DFT results

| Compound | Symmetry | Case | Method | Remark | ΔEf [eV per atom] |
|---|---|---|---|---|---|
| trigonal AgAu5Ga2Bi2 | P3m1, No. 156 | - | DFT-PBEsol | - | -0.01 |
| rhombohedral GdNiSn4Ge2 | R-3m, No. 166 | - | MACE-MPA-0 (machine-learned potential) | - | -0.19 |
| tetragonal Ir2Mo2Si3Ge | P4mm, No. 99 | - | DFT-PBEsol | - | -0.27 |
| trigonal CoMn | P-3m1, No. 164 | - | PET-OMat-S (machine-learned potential) | - | 0.02 |
| rhombohedral MgHg2ZnTe4 | R3m, No. 160 | R3m configuration, 30% heteroatomic pairs | DFT-HSE06 | - | -0.53 |
| monoclinic YNiIn | C2/m, No. 12 | - | vdW-DF-cx | doubtful: it includes the strain energy of another functional's geometry | -0.48 |
| rhombohedral MgTi2C | R3m, No. 160 | - | DFT-r2SCAN | - | -0.57 |
| tetragonal LuMn2Sn2 | I4/mmm, No. 139 | - | MACE-MPA-0 (machine-learned potential) | not the ground state | -0.13 |
| trigonal ordered WSe1.6Te0.4 | P3m1, No. 156 | - | rev-vdW-DF2 | doubtful: the cell isn't fully relaxed | -0.20 |
| orthorhombic Pd2Pt6Zr | Imm2, No. 44 | - | r²SCAN+SOC | doubtful: it includes the strain energy of another functional's geometry | -0.51 |
| Sc2InGa2N5 | P-1 | - | N12 | - | -0.56 |
| monoclinic CrRu2Rh6 | C2/m, No. 12 | - | DFT-HSE06 | - | 0.11 |
| hexagonal InGeP | P6_3mc, No. 186 | - | PET-OMAD-S (machine-learned potential) | - | 0.03 |
| cubic BiAuF6 | Fm-3m, No. 225 | - | DFT-r2SCAN | doubtful: it includes the strain energy of another functional's geometry | -1.68 |
| orthorhombic HfS2 | Pca2_1, No. 29 | - | BLYP | doubtful: it includes the strain energy of another functional's geometry | -1.48 |
| monoclinic Sr2Al3GaSe8 | Pm, No. 6 | - | rSCAN | doubtful: it includes the strain energy of another functional's geometry | -1.42 |